Computed values

1. clean (0001) facet of Ru, reaction [C4H9S]* + HfCl4 → Cl* + [C4H9S]HfCl3 at a full inhibitor layer of butanethiol (bound by BuSH → C4H9S* + ½ H2; 5.7 per nm²), 1.57 nm² supercell: optB88-vdW//r2SCAN+rVV10 (remark: not checked against measurements; from a constrained structure, not a true saddle; the top may be a constrained point on the way into the layer) transition-state energy (relative to the separated reactants) 1.90 eV
2. bare W(110), reaction SiH3(NiPr2) → SiH3* + NiPr2* (SiH3(NiPr2) = (diisopropylamino)silane) at a full inhibitor layer of butanethiol (bound by BuSH → C4H9* + S* + ½ H2; 2.7 per nm²), 1.48 nm² cell, gas at 10 Pa: transition-state theory on r2SCAN+rVV10 (remark: not checked against measurements; an unconfirmed saddle; the inhibitors move aside, over an unknown barrier; the product can fall back, so it assumes a further step that takes 1 s; with estimated vibrations) log10 of the net rate per site in s⁻¹, ignoring competing reactions (150 °C) -20.9, log10 of the net rate per site in s⁻¹, ignoring competing reactions (250 °C) -17.7, log10 of the net rate per site in s⁻¹, ignoring competing reactions (350 °C) -17.2
3. Σ75 (7-51)[11-2] symmetric tilt grain boundary in diamond-cubic Si: HSE06 hybrid DFT (remark: not checked against measurements) work of separation 2.99 J/m²
4. polar orthorhombic (Pca21) Hf0.5Zr0.5O2 with Sn on 6.25% of the cation sites, zero stress, single Hf15Zr15Sn2O64 SQS, single domain, axis 1 ∥ long axis, axis 3 ∥ P (fluorite reference): DFT (PBEsol) (remark: not checked against measurements) elastic constant C11 347 GPa, elastic constant C22 381 GPa, elastic constant C33 369 GPa, elastic constant C23 123 GPa, elastic constant C13 99 GPa, elastic constant C12 137 GPa
5. InGaZnO4 in a low-density amorphous state at 5.24 g/cm³, O atom (neighbours Ga at 1.82 Å (which has 3 O), Zn at 1.92 Å (4 O), Ga at 1.95 Å (5 O); 2.71 Å from the defect) at interstitial H (charge -1; as H on metal; nearest metals Ga at 1.6 Å, Zn at 1.8 Å, Ga at 3.0 Å, Zn at 3.2 Å and Ga at 3.3 Å): HSE06 ΔSCF on r2SCAN geometries (remark: not checked against measurements; a learned potential made the glass; usually not the lowest form at this charge; without the cell's charged background, about 0.2 eV higher per unit of positive charge) core-level O 1s binding-energy shift (relative to its element's mean in the defect-free film) -0.12 eV
6. MoO(OH)Cl2* → MoOCl2* + OH* on hex. MoSi2(10-11) (Si-term.): rev-vdW-DF2 (remark: this method missed its lab check) activation barrier from the adsorbed reactant 0.36 eV
7. amorphous Ga-Zn oxide (Ga:Zn = 1:5), interstitial H (charge 0; with a neutral H atom or a hole on O): HSE06 on r2SCAN geometries (remark: not checked against measurements; a learned potential made the glass; such forms are almost never the stable ones; some sites aren't minima in HSE06; some sites ionize in HSE06) standard deviation of the whole ESR pattern from In, Ga and H hyperfine splittings (mean over 9 sites) 11.8 mT, standard deviation of the whole ESR pattern from In, Ga and H hyperfine splittings (lowest of 9 sites) 8.2 mT, standard deviation of the whole ESR pattern from In, Ga and H hyperfine splittings (highest of 9 sites) 14.8 mT, scatter (1σ) of the standard deviation of the whole ESR pattern from In, Ga and H hyperfine splittings (over 9 sites) 2.4 mT
8. ZnO (zinc oxide), Zn monovacancy, charge -1, spin 1/2, about Cs symmetry, nucleus: Zn with 4 O at 1.96 to 1.98 Å, 4.82 Å from the atom with the most spin, mean of 2 alike: HSE06 hybrid DFT (remark: the isotropic part lacks core polarization) isotropic ⁶⁷Zn hyperfine coupling a -1.65 MHz, axial ⁶⁷Zn hyperfine coupling b (A∥ = a + 2b) 0.30 MHz
9. reaction NiO(Cp)* → Ni(Cp)* + O* on Ni(111): rev-vdW-DF2 (remark: this method puts whole depositions too far uphill) reaction energy (each species adsorbed separately) -0.06 eV
10. interstitial molecular O2 in amorphous In-Ga-Zn-O with In:Ga:Zn of 2:1:1, at a site next to a void, relaxing in charge state 0 to triplet O2 with one O–In bond of 2.43 Å and the other O not bonded to any metal: r2SCAN meta-GGA (remark: a learned potential made the glass; not checked against measurements, and a related check on crystals missed; one site in one model) transition level below conduction band (0/-2) 0.39 eV, transition level below conduction band (0/-1) 0.61 eV, transition level below conduction band (-1/-2) 0.17 eV
11. O vacancy near the interface of SiO2 on Si-strained Si0.75Ge0.25(001), 0.9 Å into the Si0.75Ge0.25 from interface 1, total charge 0, reaction: Si-Si + H2O → Si-OH + H-Si: HSE06 hybrid DFT (remark: one path at one site in one model; not checked against measurements) forward barrier 0.96 eV, reverse barrier 1.59 eV, reaction energy (final less initial state) -0.63 eV
12. [TiO(C3H2O4)(OH)2]2- in aqueous media, square pyramidal, singlet, ligand bound by 2 carboxyl O; ligand, in any protonation state: malonate: ωB97M-V/SMD//B3LYP-D4 with 12 explicit outer waters total intrinsic atomic orbital charge on the outer waters -0.57 e
13. tetragonal YZn12 intermetallic (space group I4/mmm, #139), structure optimized with r2SCAN: DFT (PBEsol) product ρλ of resistivity and mean free path (constant mean free path, along a) 19.7 ×10⁻¹⁶ Ω m², product ρλ of resistivity and mean free path (constant mean free path, along c) 11.3 ×10⁻¹⁶ Ω m², product ρλ of resistivity and mean free path (constant mean free path, from the conductivity's mean over directions) 15.8 ×10⁻¹⁶ Ω m²
14. monoclinic Hf0.5Zr0.5O2, space group P21/c, with Ga on 12.5% and Nb on 12.5% of cation sites, unstressed, disorder represented by a single Hf12Zr12Ga4Nb4O64 quasirandom cell: r2SCAN+rVV10 mean Bader charge of Ga 2.02 e, mean Bader charge of Hf 2.72 e, mean Bader charge of Zr 2.68 e, mean Bader charge of Nb 2.87 e, mean Bader charge of O -1.32 e
15. hydroxylated α-Al2O3(0001) termination with 15.3 μ-OH/nm², Br atom (bonded to Zr; accepting 2 H bonds from O; one of 4 alike) of intact adsorbed ZrBr4, adsorption density 0.73 nm⁻²: PBEsol ΔSCF on r2SCAN+rVV10 geometries (remark: not checked against measurements) core-level Br 3d5/2 binding-energy shift (relative to Br bonded to Zr in gaseous ZrBr4) -3.60 eV
16. bare Co(0001), ordered monolayer of the amine C6H7N (R-NH2 → RNH2*, R = phenyl), 3.81 molecules per nm², 2 per cell: rev-vdW-DF2 (remark: this kind of calculation missed its lab check; such tilts were far too large) mean tilt of the tails from the surface normal 41 degrees
17. tetragonal CuAl2 intermetallic (space group I4/mcm, #140), Br bound to the Al vacancy: PBEsol on rescaled r2SCAN geometries (remark: not checked against measurements; the small cell strains the interstitial, raising its energy) log10 of the vacancies per host atom needed to trap half of the Br (100 °C) -30.2, log10 of the vacancies per host atom needed to trap half of the Br (400 °C) -17.3, log10 of the vacancies per host atom needed to trap half of the Br (800 °C) -11.3
18. bare Cu(111), reaction SiH2I2 → SiHI2* + H* at a full inhibitor layer of aniline (bound by aniline → C6H6N* + ½ H2; 5.4 per nm²), less one molecule per cell,, 1.48 nm² cell, gas at 10 Pa: transition-state theory on rev-vdW-DF2//r2SCAN+rVV10 (remark: not checked against measurements; from a constrained structure, not a true saddle; the top may be a constrained point on the way into the layer; with estimated vibrations) Arrhenius activation energy of the reaction from the adsorbed state (400 °C) 0.72 eV, log10 of the rate constant of the reaction from the adsorbed state in s⁻¹ (400 °C) 6.8, log10 of the reverse rate constant in s⁻¹ (400 °C) 7.1, log10 of the reaction probability per collision (400 °C) -8.5
19. tetragonal (P42/nmc) ZrO2 with Al on 6.25% of the cation sites and compensating vacancies on 1.56% of the O sites, clamped to the polar phase's (111) plane at -3% biaxial strain, in its own lowest orientation, one quasi-random Zr30Al2O63 cell: DFT-LDA (remark: the same calculation in r2SCAN+rVV10 missed its lab check) energy relative to the antipolar Pbca film -55.2 meV per formula unit
20. cyclo[CH(O)CHCHCHCH]* + * → cyclo[CCHCH(O)CHCH]* + H* over Ir(211): RPBE//rev-vdW-DF2 activation barrier from the adsorbed reactant 1.08 eV
21. polar orthorhombic (Pca2_1) Hf0.5Zr0.5O2, Al on 12.5% of cation sites, Ge on 6.25% of cation sites, compensating O vacancies on 3.12% of O sites, zero stress, single Hf13Zr13Al4Ge2O62 SQS, lowest-energy unconstrained switching path found, 32 f.u. reversed: HSE06 on r2SCAN+rVV10 geometries (remark: the polar phase is strongly distorted) calculated band gap (at the transition state) 5.39 eV
22. Hf(OEt)4 adsorbed on β-Si3N4(0001) with 6.0 NH2 and 6.0 NH per nm², undissociated, 0.67 molecules/nm²: rev-vdW-DF2//r2SCAN+rVV10 (remark: not checked against measurements; counts from the monomer, though the vapour can be largely dimers) adsorption energy (negative if bound) -1.16 eV
23. cubic NiAl intermetallic (space group Pm-3m, #221), Rh diffusing by the vacancy mechanism, Al-site substitutional–vacancy pair, vacancy also on the Al site: r2SCAN meta-GGA (remark: not checked against measurements; a lower, disordered structure isn't counted) solute-vacancy binding energy (positive if they attract) 0.31 eV
24. a-Ga-Zn-O (cation ratio Ga:Zn = 5:1), O atom (bonded to 1 Ga and 3 Zn; 3.66 Å from the defect) at interstitial H (charge +1; as a hydroxyl; nearest metals Ga at 2.5 Å, Zn at 2.6 Å, Ga at 2.8 Å, Ga at 3.4 Å and Zn at 3.5 Å): LAK on r2SCAN geometries (remark: such values missed their lab check; a learned potential made the glass; includes a lasting rearrangement of the glass) quadrupole coupling C_Q of ¹⁷O 3.67 MHz
25. gas-phase reaction ZrCp2Me2 + HF → ZrCp2MeF + CH4: transition-state theory on r2SCAN-D4//PBE0-D3(BJ) (remark: not checked against measurements; the reactants first form a complex; the barrier from the reactants' complex may be much higher) log10 of the rate per molecule in s⁻¹ under 100 Pa of the co-reactant (200 °C) 4.2, log10 of the rate per molecule in s⁻¹ under 100 Pa of the co-reactant (300 °C) 3.9, log10 of the rate per molecule in s⁻¹ under 100 Pa of the co-reactant (400 °C) 3.7
26. (CH3)3CNH2 adsorbed on Si-terminated TaSi2(10-12): optB88-vdW//rev-vdW-DF2 (remark: the same calculation in rev-vdW-DF2 missed its lab check on binding energies) harmonic free energy of adsorption at 10 Pa (200 °C) 0.14 eV, harmonic free energy of adsorption at 10 Pa (300 °C) 0.40 eV, harmonic free energy of adsorption at 10 Pa (400 °C) 0.66 eV
27. amorphous W80P20, melt-quenched: DFT (PBEsol) (remark: a learned potential made the glass) shortest distance from P to the nearest P 2.39 Å, shortest distance from P to the nearest W 2.28 Å, shortest distance from W to the nearest W 2.49 Å
28. rutile TiO2 with 1 Al for Ti and 1 interstitial H in 8 formula units, lowest arrangement found, (110) film at 0% biaxial strain, space group P1, the ideal rutile cell's axes a ≤ b: PBEsol on r2SCAN+rVV10 geometries (remark: not checked against measurements) mean Born effective charge of O along a -2.77 e, mean Born effective charge of O along b -2.84 e, mean Born effective charge of O along c -3.30 e, mean Born effective charge of H along a 0.76 e, mean Born effective charge of H along b 0.59 e, mean Born effective charge of H along c 0.46 e
29. reaction Co(CH2CHCH2)(CO)3* → Co(CH2CHCH2)(CO)2* + CO* on Co/Si-terminated CoSi(100) precovered with 3.8 CO per nm², surface cell area 1.56 nm²: RPBE//rev-vdW-DF2 (remark: the barrier may be too high, as the path starts above the reactants' lowest state; an earlier saddle may be higher) activation barrier from the adsorbed reactant 0.11 eV, energy of the transition state relative to the gas-phase reactant 0.16 eV
30. α-cristobalite SiO2 (101) with silanol number αOH = 4.9 nm⁻² (single silanols), Ga atom (bonded to 3 C, and to O of the surface) of intact adsorbed GaMe3, adsorption density 0.61 nm⁻²: HSE06 ΔSCF on r2SCAN+rVV10 geometries (remark: not checked against measurements) core-level Ga 2p3/2 binding-energy shift (relative to Ga bonded to 3 C in gaseous GaMe3) -1.21 eV
31. InP (110) surface, bare before adsorption, with 16.3 × 10¹⁴ Cl atoms/cm² adsorbed, reaction 1/2 Cl2(g) → Cl(surface), 1.47 nm² surface cell: r2SCAN+rVV10 (remark: this method missed its lab check on metals; a rebuilt layer, which a real surface needn't reach) mean reaction energy (from zero up to this coverage) -1.61 eV, mean reaction energy (from 12.2 per nm² up to this coverage) -1.16 eV
32. monoclinic HfO2 (space group P2_1/c, #14), complex formed by a N substitutional on O and H at an interstitial site, charge -1, spin 1/2, on the O site with 3 Hf at a mean 2.08 Å, about C1 symmetry, nucleus: Hf with 7 O at 2.06 to 2.24 Å, 3.38 Å from the atom with the most spin: DD-PBE0 on HSE06 geometries (remark: hardly checked against measurements for such a metal; this charge is never the stable one; the orbital term is left out, and may be large; the isotropic part lacks core polarization) isotropic ¹⁷⁷Hf hyperfine coupling a 16.4 MHz, axial ¹⁷⁷Hf hyperfine coupling b (A∥ = a + 2b) -0.97 MHz